Computed values

DFT (r2SCAN) run on Mo [Im-3m], ordered alloy with Cu on 1 of 16 Mo sites, neutral Mo15Cu cell of symmetry Pm-3m, in tension along [100], other stresses relaxed finished: true stress at 1% tensile strain = 3.34 GPa, true stress at 2.5% tensile strain = 7.98 GPa, true stress at 5% tensile strain = 14.6 GPa, true stress at 7.5% tensile strain = 20.0 GPa, true stress at 10% tensile strain = 23.9 GPa, true stress at 11.2% tensile strain = 24.9 GPa
DFT (r2SCAN) run on W (tungsten) [#229], ordered alloy formed by replacing 1 out of every 16 W atoms with Mo, charge-neutral W15Mo cell with Pm-3m symmetry, uniaxial tensile loading along [100], all other stress components relaxed to zero finished: true stress at 15% tensile strain = 32.3 GPa, true stress at 17.5% tensile strain = 32.2 GPa, true stress at 20% tensile strain = 29.6 GPa
DFT (r2SCAN) run on Ru (ruthenium) [#225], stretched along [221], otherwise unconstrained finished: true stress at 1% tensile strain = 5.41 GPa, true stress at 2.5% tensile strain = 12.8 GPa
RPBE run on Al3Sc [Pm-3m], L12 structure, in tension along [221], other stresses relaxed finished: true stress at 1% tensile strain = 1.59 GPa, true stress at 2.5% tensile strain = 3.69 GPa, true stress at 5% tensile strain = 6.42 GPa, true stress at 7.5% tensile strain = 8.13 GPa, true stress at 10% tensile strain = 8.72 GPa, true stress at 12.5% tensile strain = 9.42 GPa